First-principles data

- gas-phase dissociative electron attachment e⁻ + Ni(CO)2(PMe3) → Ni(CO)2⁻ + PMe3: B2GP-PLYP-D3(BJ)//ωB97X-D3(BJ) (remark: not checked against measurements; the double hybrid and the other functionals disagree; spin-contaminated) thermochemical threshold Eth(0 K) 3.23 eV
- the gas-phase dissociative ionization e⁻ + Zr(OEt) → Zr + OEt⁺ (rearranged) + 2 e⁻: r²SCAN-D4//ωB97X-D3(BJ) (remark: not checked against measurements; an atom's spin-orbit lowering may be too small) thermochemical threshold Eth(0 K) 11.12 eV
- the gas-phase dissociative electron attachment e⁻ + InCl2(OH) → InCl2⁻ + OH: ωB97M-V//ωB97X-D3(BJ) (remark: not checked against measurements) thermochemical threshold Eth(0 K) 0.17 eV
- H atom loss on electron ionization of gaseous SiH3(CF3) leaving a rearranged SiH2(CF3)⁺ cation and 2 free electrons: B2GP-PLYP-D3(BJ)//ωB97X-D3(BJ) (remark: not checked against measurements) thermochemical threshold Eth(0 K) 10.50 eV
- gas-phase dissociative ionization e⁻ + RhCp(CO)(py) → RhCp(CO)⁺ + pyridine + 2 e⁻, py: pyridine: r²SCAN-D4//ωB97X-D3(BJ) (remark: not checked against measurements) thermochemical threshold Eth(0 K) 8.44 eV
- the gas-phase dissociative ionization e⁻ + Cu(hfac) → Cu⁺ + hfac + 2 e⁻, hfac: hexafluoroacetylacetonato: B2GP-PLYP-D3(BJ)//ωB97X-D3(BJ) (remark: not checked against measurements) thermochemical threshold Eth(0 K) 11.77 eV
- gas-phase dissociative ionization e⁻ + Ga(tBu) → Ga + tBu⁺ + 2 e⁻: ωB97M-V//ωB97X-D3(BJ) (remark: not checked against measurements) thermochemical threshold Eth(0 K) 8.74 eV
- reaction Si(CF3)F(g) + e⁻ → SiF(g) + CF3⁻(g): B2GP-PLYP-D3(BJ)//ωB97X-D3(BJ) (remark: not checked against measurements) thermochemical threshold Eth(0 K) 1.26 eV
- Cl⁻ production by DEA to gas-phase CF3Cl with CF3 as the neutral fragment: ωB97M-V//ωB97X-D3(BJ) (remark: not checked against measurements) thermochemical threshold Eth(0 K) 0.19 eV
- the gas-phase dissociative ionization e⁻ + Ru(allyl)Cl(CO) → Ru(allyl)Cl + CO⁺ + 2 e⁻: PBE0-D3(BJ)//ωB97X-D3(BJ) (remark: not checked against measurements) thermochemical threshold Eth(0 K) 16.07 eV
- gas-phase ion-pair formation e⁻ + SiH3(OMe) → SiH2(OMe)⁺ + H⁻ + e⁻: ωB97M-V//ωB97X-D3(BJ) (remark: not checked against measurements) thermochemical threshold Eth(0 K) 10.07 eV
- the gas-phase dissociative ionization e⁻ + MoO2H2 → MoO2H⁺ (rearranged) + H + 2 e⁻: r²SCAN-D4//ωB97X-D3(BJ) (remark: not checked against measurements) thermochemical threshold Eth(0 K) 11.30 eV
- gas-phase dissociative electron attachment e⁻ + Se(tBu)Cl → Se(tBu) + Cl⁻: B2GP-PLYP-D3(BJ)//ωB97X-D3(BJ) (remark: not checked against measurements) thermochemical threshold Eth(0 K) -0.83 eV
- the gas-phase dissociative electron attachment e⁻ + CF3CF2CHF2 → C2F5⁻ + CHF2, parent molecule: 1,1,1,2,2,3,3-heptafluoropropane: ωB97M-V//ωB97X-D3(BJ) (remark: not checked against measurements) thermochemical threshold Eth(0 K) 2.00 eV
- gas-phase dissociative ionization e⁻ + SiMe2(NC4H8) → SiMe2⁺ + NC4H8 + 2 e⁻, ligand: pyrrolidino: r²SCAN-D4//ωB97X-D3(BJ) (remark: not checked against measurements) thermochemical threshold Eth(0 K) 10.42 eV
- gas-phase SiH3⁺ production via e⁻ + SiH3(OAc) → SiH3⁺ + OAc + 2e⁻: PBE0-D3(BJ)//ωB97X-D3(BJ) (remark: not checked against measurements) thermochemical threshold Eth(0 K) 12.78 eV